Calculations on half-Heusler IrTiAs with r²SCAN yield a largest longitudinal e of 0.47 C/m², a largest longitudinal d of 2.8 pC/N, a largest shear d of 4.8 pC/N, a size of hydrostatic d of 0.0 pC/N, a largest longitudinal g of 13.0 mV m/N and a largest thickness coupling k2 of 0.4 %.
Calculations on double half-Heusler InNi2Ti2Sb with r²SCAN yield a largest longitudinal e of 0.87 C/m², a largest longitudinal d of 6.2 pC/N, a largest shear d of 11.0 pC/N, a size of hydrostatic d of 0.0 pC/N, a largest longitudinal g of 22.5 mV m/N and a largest thickness coupling k2 of 1.2 %.
With r²SCAN, we obtain for SnSrLi2S4 (I-42m, #121) a largest longitudinal e of 0.39 C/m², a largest longitudinal d of 8.5 pC/N, a largest shear d of 26.3 pC/N, a size of hydrostatic d of 0.0 pC/N, a largest longitudinal g of 90.7 mV m/N and a largest thickness coupling k2 of 2.5 %.
Calculations on La3Ge6N11 (P4bm, #100) with r²SCAN yield a largest longitudinal e of 1.30 C/m², a largest longitudinal d of 5.9 pC/N, a largest shear d of 9.7 pC/N, a size of hydrostatic d of 6.8 pC/N, a largest longitudinal g of 47.9 mV m/N and a largest thickness coupling k2 of 6.5 %.